Computed values

Compound & Space group & Theory & Cell volume per atom [A^3/atom] \\
\hline
ordered Sr4SnSe1.5S0.5 & C2/m, No. 12 & DFT-r2SCAN & 35.6 \\
Zn3Al2Sb2Te3 & C2 & r2SCAN+rVV10 & 28.6 \\
Lu2PtGe6 & C2/m, No. 12 & DFT-r2SCAN & 19.2 \\
Zr7WB16 & P6/mmm, No. 191 & DFT-r2SCAN & 10.0 \\
ordered W0.75Mo0.25C & P-6m2, No. 187 & DFT-r2SCAN & 10.4 \\
Ba2CBi & Cc, No. 9 & DFT-r2SCAN & 35.1 \\
BaSc4Ru2Pb & Cmcm, No. 63 & r2SCAN+rVV10 & 23.7 \\
BaO6 & C2/m, No. 12 & r2SCAN+rVV10 & 14.6 \\
BaRu21 & P-62m, No. 189 & DFT-r2SCAN & 15.9 \\
ZrTi2N3 & C2/m & DFT-r2SCAN & 10.4 \\
CaBi2O4 & P42/mbc, No. 135 & DFT-r2SCAN & 19.5 \\
AgBeAuO4 & P4/nmm, No. 129 & r2SCAN+rVV10 & 11.9 \\
AgCdBeBS4 & I-4, No. 82 & r2SCAN+rVV10 & 17.3 \\
L11 PtCu & R-3m, No. 166 & DFT-r2SCAN & 13.6 \\
Zr3Nb2MnGe3 & Pmmn, No. 59 & DFT-r2SCAN & 18.2 \\
NbTe & P-6m2, No. 187 & r2SCAN+rVV10 & 21.4 \\
RbZrTi4NbSi10As2 & Imm2, No. 44 & DFT-r2SCAN & 16.7 \\
Ti2Nb21S43 & R3, No. 146 & r2SCAN+rVV10 & 19.5 \\
Ga2Mo3O12 & R-3c, No. 167 & r2SCAN+U & 17.0 \\
Na2Hf6N7 & R-3m, No. 166 & r2SCAN+rVV10 & 13.2 \\
CsTi2W8Si20N40 & Pm, No. 6 & DFT-r2SCAN & 13.4 \\
ZnInGaSnAs2P2 & P-421m, No. 113 & r2SCAN+rVV10 & 23.8 \\
AgIrO3 & Pn-3, No. 201 & DFT-r2SCAN & 12.9 \\
Co3Ni2BeGe3 & P3m1 & DFT-r2SCAN & 11.4 \\
CdPtO2(OH)2 & P21/c, No. 14 & r2SCAN+rVV10 & 9.4 \\
CrCoB8 & P2/m & DFT-r2SCAN & 7.3 \\
CdNiIn6V8O32 & P2/m, No. 10 & r2SCAN+U & 13.2 \\
MnSc2Hf2N5 & C2/m, No. 12 & DFT-r2SCAN & 11.4 \\
La7Cu8RhO16 & P-1 & r2SCANh & 17.1 \\
ZnSnP2 & P-3m1 & r2SCAN+rVV10 & 22.3 \\
GeSi8 & I41/amd, No. 141 & DFT-r2SCAN & 20.4 \\
Zr6GeN2Te & Pmmn & DFT-r2SCAN & 17.6 \\